{"formula": "pristine β-Ga2O3(010)", "case": "surface Ga atom (bonded to 3 O, and to Cl of the adsorbate; 0.1 Å below the adsorbate-free surface's top heavy atom; Ga-O 1.76 to 1.87 Å, Ga-adsorbate Cl 2.41 Å; one of 2 alike) beside reacted SiHCl3 (split into Cl2HSi (on Ga and O) and Cl (on Ga)), surface coverage 0.73 nm⁻²", "xc": "r2SCAN on r2SCAN+rVV10 geometries", "remark": "the surface is metastable, as it has a lower form; other products may be lower", "Bader effective charge of gallium in the ground state [e]": 1.82, "Ga Bader charge (core-hole state, incl. hole charge) [e]": 2.18, "highest minus lowest initial-state Ga 2p3/2 core-level shift (CLS) among like atoms [eV]": 0.28}
{"formula": "GaN", "case": "Li-Zn pair (Li_i–Zn_Ga), q = 0", "xc": "DFT (r2SCAN)", "Q_Ga (Bader, single atom at r = 3.6 Å from the defect centre) [e]": 1.59, "Q_Ga (Bader, single atom at r = 4.0 Å from the defect centre) [e]": 1.62, "Q_Ga (Bader, single atom at r = 4.1 Å from the defect centre) [e]": 1.62}